Simulation summary

At the r2SCAN+D3(BJ) level, an atomically thin sheet of TaFeTe$_2$ (tantalum iron telluride) (P3m1, No. 156) (layer count 2) shows an average distance from each atom to its closest neighbor of 2.545 Å, a separation of the outermost nuclei along the surface normal of 10.41 Å and an average layer-to-layer distance of 6.844 Å.

At the DFT (r2SCAN) level, the (100) surface of RuCu$_5$ intermetallic (C2/m, No. 12) (11.5 Å thick) shows an average distance from each atom to its closest neighbor of 2.484 Å, a vertical distance between the film's topmost and bottommost nuclei of 10.10 Å and a smallest interatomic separation of 2.456 Å.